First-principles data

Q: What does r²SCAN give for orthorhombic Ba₃Sn₅ (Cmcm)?
A: The electrons per atom (filled shells, Ba 5p) is 6.0, the band centre from the Fermi level (filled shells, Ba 5p) is -14.08 eV, the electrons per atom (filled shells, Sn 5s) is 1.6, the band centre from the Fermi level (filled shells, Sn 5s) is -7.02 eV, the electrons per atom (filled shells, Sn 5p) is 3.1 and the band centre from the Fermi level (filled shells, Sn 5p) is -2.25 eV.

Q: What does r²SCAN give for tetragonal Hf₂Ni₉Al (P4/mmm)?
A: The electrons per atom (filled shells, Hf 5d) is 3.3, the band centre from the Fermi level (filled shells, Hf 5d) is -3.23 eV, the electrons per atom (filled shells, Ni 3d) is 8.9, the band centre from the Fermi level (filled shells, Ni 3d) is -2.00 eV, the electrons per atom (filled shells, Al 3p) is 2.4 and the band centre from the Fermi level (filled shells, Al 3p) is -4.25 eV.